{"compound": "Rh4SbSn3", "space_group": "Pm", "method": "r²SCAN", "⟨ε2^inter⟩ (800–2500 nm)": 19}